{"formula": "Fe on Ga's site with added H near the interface of SiO2 on the polar faces of GaN", "case": "3.2 Å into the GaN from interface 1, the Ga face, (0001), of GaN against SiO2", "xc": "HSE06", "remark": "one site in one model; its depth differs with its charge; this method missed its lab check", "A_iso(57Fe) of the atom with the highest spin population, q = -1 [MHz]": -29.0}